{"compound": "Al2Li3Pd3", "space_group": "Pmm2, orthorhombic", "system": "Fe substituting for Pd (FePd) (site 1 of 2), site fraction 1/12", "method": "SevenNet-0 (machine-learned potential)", "substitution energy E_sub [eV]": 1.5}
{"compound": "K2BiSbF12", "space_group": "Cmmm", "method": "DFT-PBEsol", "CBM effective mass [m_0]": 2.01}
{"compound": "TiNbAlC", "space_group": "P-3m1", "system": "neutral Ti interstitial, 32-atom cell, from the pure elements", "method": "DFT-r2SCAN", "defect formation enthalpy ΔH_f [eV]": 2.9}
{"compound": "Mg2PBr(11-20) surface", "space_group": "R3m, rhombohedral", "system": "slab thickness = 4.2 Å", "method": "DFT-PBE", "avg. NN distance r_NN [Å]": 2.449, "height difference between the highest and lowest nuclei in the film [Å]": 2.865, "minimum atomic pair distance r_min [Å]": 2.383}
{"compound": "CSi3", "space_group": "P-4m2", "system": "neutral Si-on-C antisite, 32-atom cell, C-rich", "method": "DFT-PBEsol", "defect formation enthalpy ΔH_f [eV]": -0.8}
{"compound": "LuYCl6", "space_group": "C2, monoclinic", "method": "DFT-r2SCAN", "remark": "doubtful: it includes the strain energy of another functional's geometry", "energy relative to the composition-weighted average of YCl3 and LuCl3 in their C2/m forms [meV atom⁻¹]": 0.163}
{"compound": "Ga2InP3(100) surface", "space_group": "I-4m2, tetragonal", "system": "slab thickness = 5.9 Å", "method": "DFT-PBEsol", "electron affinity χ [eV]": 5.0}
{"compound": "TiZrSi4", "space_group": "Amm2, orthorhombic", "system": "Sc substituting for Zr (ScZr), doped with 20% scandium", "method": "DFT-PBEsol", "near-Fermi-level density of states (DOS, window half-width ≈ 0.4 eV) [states/eV per atom]": 0.267}
{"compound": "Ru3WO8", "space_group": "P2/m, monoclinic", "method": "AM05", "near-Fermi-level density of states (DOS, window half-width ≈ 0.4 eV) [states/eV per atom]": 0.631}
{"compound": "MoSiC2", "space_group": "P63mc", "system": "(11-20) surface, 4.6 Å film", "method": "DFT-PBEsol", "work function φ [eV]": 4.8}
{"compound": "beta-Si3N4", "space_group": "P63/m", "system": "(0001) surface, 4.4 Å film", "method": "HSE06@PBE", "electron affinity χ [eV]": 4.1, "measured": "Si3N4 (amorphous): electron affinity 2.1 eV"}
{"compound": "Ni5Pd3", "space_group": "Pm, monoclinic", "system": "Co substituting for Pd (CoPd) (next to 4 Ni and 8 Pd), doped with 8.33% cobalt", "method": "optB88-vdW", "near-Fermi-level density of states (DOS, window half-width ≈ 0.4 eV) [states/eV per atom]": 1.583, "spin polarization around the Fermi energy [%]": -66.80, "total spin magnetic moment of the cell [Bohr magnetons]": 18.88, "highest spin moment of any atom [Bohr magnetons]": 1.940}
{"compound": "InScZnO4", "space_group": "R3m", "system": "neutral Zn vacancy, 28-atom cell", "method": "DFT-r2SCAN", "remark": "doubtful", "total spin magnetic moment of the cell [Bohr magnetons]": 2}
{"compound": "TiZrSr2O6", "space_group": "P4mm, tetragonal", "method": "DFT-PBE", "ΔH_f [eV atom⁻¹]": -3.2}
{"compound": "3C-Ag(110) surface", "system": "slab thickness = 8.5 Å", "method": "SCC-DFTB (tight binding)", "specific surface energy [J/m²]": 1.2, "measured": "Ag (Fm-3m): mean surface energy 1.13 J/m² (solid-vapor)"}
{"compound": "VTaP2O10", "space_group": "Cm, monoclinic", "method": "DFT-HSE06", "remark": "doubtful: it includes the strain energy of another functional's geometry", "energy relative to the composition-weighted average of VPO5 and TaPO5 in their C2/m forms [meV atom⁻¹]": 13.72}
{"compound": "Cu3AgPt(11-20) surface", "space_group": "R3m, rhombohedral", "system": "slab thickness = 6.8 Å", "method": "DFT-r2SCAN", "remark": "doubtful: it includes the strain energy of another functional's geometry", "specific surface energy [J/m²]": 1.6}
{"compound": "GaIn2AlAs4", "space_group": "P-42m, tetragonal", "method": "PBE+D3", "energy relative to the composition-weighted average of In3GaAs4 and Al3GaAs4 in their P-43m forms [meV atom⁻¹]": 8.325}
{"compound": "InAlN2", "space_group": "P3m1", "system": "Co substituting for Al (site 1 of 3), 1 in 9", "method": "DFT-PBEsol", "lattice constant a [Å]": 3.316, "cell parameter along the c axis [Å]": 16.29, "average bond length at the dopant site (4 nearest neighbors) [Å]": 1.997, "relative change in volume per atom [%]": 0.153}
{"compound": "PtCoGeSi", "space_group": "Pm, monoclinic", "system": "Ga substituting for Si (GaSi) (site 1 of 2), doped with 12.5% gallium", "method": "DFT-r2SCAN", "near-Fermi-level density of states (DOS, window half-width ≈ 0.4 eV) [states/eV per atom]": 0.264}
{"compound": "PtSeTe", "space_group": "P3m1", "system": "P substituting for Se, 25% P", "method": "PBE+D3(BJ)", "lattice constant a [Å]": 3.896, "cell parameter along the c axis [Å]": 4.842, "average bond length at the dopant site (3 nearest neighbors) [Å]": 2.454, "relative change in volume per atom [%]": -2.616}
{"compound": "NbTa5N3", "space_group": "Cm, monoclinic", "method": "DFT-r2SCAN", "near-Fermi-level density of states (DOS, window half-width ≈ 0.4 eV) [states/eV per atom]": 0.354}
{"compound": "KNa2AuO2", "space_group": "Pnnm", "system": "(001) surface, 4.0 Å film", "method": "HSE06@PBE", "computed direct band gap [eV]": 2.635}
{"compound": "InN", "system": "thin film exposing the (110) face, t ≈ 11 Å, outermost In atoms replaced with Al", "method": "DFT-PBEsol", "electron affinity χ [eV]": 5.0}